Simulation summary

| Compound | Case | Method | d_min(Si-Al) [Å] | Solute-induced expansion normal to the boundary (relative to the clean boundary) [Å] |
|---|---|---|---|---|
| Si solute at the Σ13(510)[001] symmetric tilt grain boundary of fcc Al | substituting for Al, 2.46 solute atoms per nm² | DFT-r2SCAN | 2.60 | -0.17 |